Calculated properties

At the transition-state theory on optB88-vdW//r²SCAN+rVV10 (no better than guessing on published processes) level, the initial uptake of bis(cyclopentadienyl)ruthenium with no inhibitor on Ru(0001) covered by a full monolayer of H in fcc hollows, compared with amorphous SiO2 at 4.1 OH nm⁻² (precursor partial pressure 10 Pa) (remark: r2SCAN+rVV10 missed its lab check on sticking probabilities; first steps on ideal surfaces, not a film's selectivity; one patch of a glass that a learned potential made; the slab has a lower form; this approach missed its lab check on selectivity; uptake on H-covered Ru may be too high) shows a log10[R(H-covered Ru)/R(SiO2)] at T = 150 °C of 0.5, a log10[R(H-covered Ru)/R(SiO2)] at T = 250 °C of -0.4 and a log10[R(H-covered Ru)/R(SiO2)] at T = 350 °C of -1.0.